Calculated properties

When NpCoC2 [Amm2] is calculated with DFT-r2SCAN, the net magnetization is 0.00 Bohr magnetons per atom. We ran DFT-r2SCAN on manganese indium chromium selenide (MnInCr4Se8) [F-43m] and found that its net magnetization is 1.28 Bohr magnetons per atom. We ran DFT-r2SCAN on intermetallic Ca12Ni6Ga [Im-3] and found that its net magnetization is 0.13 Bohr magnetons per atom. We ran r2SCAN+rVV10 on C26H24CoN2O12 [P-1] and found that its net magnetization is 0.05 Bohr magnetons per atom. We ran DFT-r2SCAN on scandium hafnium cobalt silicide (ScHfCoSi2) [C2/m] and found that its net magnetization is 0.11 Bohr magnetons per atom. We ran DFT-r2SCAN on silver chromium tantalum sulfide (AgCrTaS4) [Imma] and found that its net magnetization is 0.50 Bohr magnetons per atom. We ran r2SCAN+U+rVV10 on C14H28CoN2O12 [P-1] and found that its net magnetization is 0.05 Bohr magnetons per atom. We ran DFT-r2SCAN on NaCuUSe3 [Cmcm] and found that its net magnetization is 0.33 Bohr magnetons per atom. We ran DFT-r2SCAN on intermetallic TiPd3Be2 [P4/mmm] and found that its net magnetization is 0.00 Bohr magnetons per atom. When C11H11CuN3O8 [P-1] is calculated with r2SCAN+rVV10, the net magnetization is 0.00 Bohr magnetons per atom. We ran DFT-r2SCAN on yttrium iron cobalt germanide (Y2FeCoGe4) [Amm2] and found that its net magnetization is 0.00 Bohr magnetons per atom. We ran r2SCAN+U on RbMgUBr6 [P-31c] and found that its net magnetization is 0.33 Bohr magnetons per atom.